DFT results

formula  symmetry  method  remark  energy of mixing from Y2AlN3 and Y2GaN3 in the Immm structure [meV/atom]
Y4AlGaN6 (yttrium aluminum gallium nitride)  C2/m, #12  rev-vdW-DF2  doubtful: the cell and its end members may not have kept one structure  -7.790